First-principles data

We ran r2SCAN+U on Mg$_4$VO$_5$ [I4/m, tetragonal] and found that its root-mean-square displacement of Mg along one axis at 0 K is 0.047 Å, its root-mean-square displacement of V along one axis at 0 K is 0.036 Å and its root-mean-square displacement of O along one axis at 0 K is 0.051 Å.
We ran r2SCAN+rVV10 on Rb$_4$HgBi$_2$ [R-3m, rhombohedral] and found that its root-mean-square displacement of Rb along one axis at 0 K is 0.063 Å, its root-mean-square displacement of Hg along one axis at 0 K is 0.047 Å and its root-mean-square displacement of Bi along one axis at 0 K is 0.046 Å.
When K3Gd(BH4)6 [P21/c] is calculated with r²SCAN, the root-mean-square displacement of K along one axis at 0 K is 0.077 Å, the root-mean-square displacement of Gd along one axis at 0 K is 0.043 Å, the root-mean-square displacement of B along one axis at 0 K is 0.086 Å and the root-mean-square displacement of H along one axis at 0 K is 0.168 Å.
We ran r2SCAN+U on SrNi$_2$(AsO$_4$)$_2$ [R-3, rhombohedral] and found that its root-mean-square displacement of Sr along one axis at 0 K is 0.052 Å, its root-mean-square displacement of Ni along one axis at 0 K is 0.039 Å, its root-mean-square displacement of As along one axis at 0 K is 0.035 Å and its root-mean-square displacement of O along one axis at 0 K is 0.058 Å.
When YScO3 [P63cm] is calculated with r²SCAN, the root-mean-square displacement of Y along one axis at 0 K is 0.035 Å, the root-mean-square displacement of Sc along one axis at 0 K is 0.039 Å and the root-mean-square displacement of O along one axis at 0 K is 0.054 Å.
When TbScGe [I4/mmm, tetragonal] is calculated with r²SCAN, the root-mean-square displacement of Tb along one axis at 0 K is 0.035 Å, the root-mean-square displacement of Sc along one axis at 0 K is 0.049 Å and the root-mean-square displacement of Ge along one axis at 0 K is 0.042 Å.
When ZrNi$_4$Sn [F-43m, cubic] is calculated with r²SCAN, the root-mean-square displacement of Zr along one axis at 0 K is 0.039 Å, the root-mean-square displacement of Ni along one axis at 0 K is 0.045 Å and the root-mean-square displacement of Sn along one axis at 0 K is 0.038 Å.
We ran r2SCAN+U on VSiO(PO$_4$)$_2$ [P4/ncc, tetragonal] and found that its root-mean-square displacement of V along one axis at 0 K is 0.039 Å, its root-mean-square displacement of Si along one axis at 0 K is 0.042 Å, its root-mean-square displacement of P along one axis at 0 K is 0.040 Å and its root-mean-square displacement of O along one axis at 0 K is 0.060 Å.
We ran r2SCAN+rVV10 on copper(II) selenite [P2$_1$/c, monoclinic] and found that its root-mean-square displacement of Cu along one axis at 0 K is 0.043 Å, its root-mean-square displacement of Se along one axis at 0 K is 0.038 Å and its root-mean-square displacement of O along one axis at 0 K is 0.060 Å.
When cubic perovskite lithium barium fluoride is calculated with r²SCAN, the root-mean-square displacement of Li along one axis at 0 K is 0.081 Å, the root-mean-square displacement of Ba along one axis at 0 K is 0.037 Å and the root-mean-square displacement of F along one axis at 0 K is 0.065 Å.
We ran r²SCAN on K$_6$CdO$_4$ [P6$_3$mc, hexagonal] and found that its root-mean-square displacement of K along one axis at 0 K is 0.062 Å, its root-mean-square displacement of Cd along one axis at 0 K is 0.040 Å and its root-mean-square displacement of O along one axis at 0 K is 0.070 Å.
When Y$_2$CSe [R3m, rhombohedral] is calculated with r²SCAN, the root-mean-square displacement of Y along one axis at 0 K is 0.036 Å, the root-mean-square displacement of C along one axis at 0 K is 0.062 Å and the root-mean-square displacement of Se along one axis at 0 K is 0.040 Å.
We ran r²SCAN on potassium ditellurite [P2$_1$/c, monoclinic] and found that its root-mean-square displacement of K along one axis at 0 K is 0.061 Å, its root-mean-square displacement of Te along one axis at 0 K is 0.038 Å and its root-mean-square displacement of O along one axis at 0 K is 0.067 Å.
We ran r²SCAN on Mg$_3$Pt$_2$Al [Fd-3m, cubic] and found that its root-mean-square displacement of Mg along one axis at 0 K is 0.057 Å, its root-mean-square displacement of Pt along one axis at 0 K is 0.032 Å and its root-mean-square displacement of Al along one axis at 0 K is 0.050 Å.
When BaFe$_2$Se$_3$ [Pmc2$_1$, orthorhombic] is calculated with r2SCAN+rVV10, the root-mean-square displacement of Ba along one axis at 0 K is 0.047 Å, the root-mean-square displacement of Fe along one axis at 0 K is 0.046 Å and the root-mean-square displacement of Se along one axis at 0 K is 0.047 Å.
We ran r²SCAN on lead magnesium tungstate [Pnma, orthorhombic] and found that its root-mean-square displacement of Pb along one axis at 0 K is 0.037 Å, its root-mean-square displacement of Mg along one axis at 0 K is 0.051 Å, its root-mean-square displacement of W along one axis at 0 K is 0.028 Å and its root-mean-square displacement of O along one axis at 0 K is 0.060 Å.
We ran r²SCAN on SmCuO2 [R-3m] and found that its root-mean-square displacement of Sm along one axis at 0 K is 0.036 Å, its root-mean-square displacement of Cu along one axis at 0 K is 0.050 Å and its root-mean-square displacement of O along one axis at 0 K is 0.056 Å.
We ran r²SCAN on Sm$_3$AgSiS$_7$ [P6$_3$, hexagonal] and found that its root-mean-square displacement of Ag along one axis at 0 K is 0.042 Å, its root-mean-square displacement of Sm along one axis at 0 K is 0.036 Å, its root-mean-square displacement of Si along one axis at 0 K is 0.047 Å and its root-mean-square displacement of S along one axis at 0 K is 0.051 Å.
We ran r²SCAN on W$_3$Mo [Fm-3m, cubic] and found that its root-mean-square displacement of W along one axis at 0 K is 0.025 Å and its root-mean-square displacement of Mo along one axis at 0 K is 0.029 Å.
We ran r²SCAN on Fe5Ni2 [I4/mmm] and found that its root-mean-square displacement of Fe along one axis at 0 K is 0.039 Å and its root-mean-square displacement of Ni along one axis at 0 K is 0.044 Å.
When SrNi2V2O8 [I41cd] is calculated with r2SCAN+U, the root-mean-square displacement of Sr along one axis at 0 K is 0.046 Å, the root-mean-square displacement of Ni along one axis at 0 K is 0.040 Å, the root-mean-square displacement of V along one axis at 0 K is 0.037 Å and the root-mean-square displacement of O along one axis at 0 K is 0.058 Å.
When rock-salt manganese mononitride is calculated with r²SCAN, the root-mean-square displacement of Mn along one axis at 0 K is 0.039 Å and the root-mean-square displacement of N along one axis at 0 K is 0.056 Å.
When K$_2$SnSe$_3$ [P-1, triclinic] is calculated with r2SCAN+rVV10, the root-mean-square displacement of K along one axis at 0 K is 0.070 Å, the root-mean-square displacement of Sn along one axis at 0 K is 0.042 Å and the root-mean-square displacement of Se along one axis at 0 K is 0.053 Å.
When CuGeO3 [P21/c] is calculated with r²SCAN, the root-mean-square displacement of Cu along one axis at 0 K is 0.041 Å, the root-mean-square displacement of Ge along one axis at 0 K is 0.033 Å and the root-mean-square displacement of O along one axis at 0 K is 0.053 Å.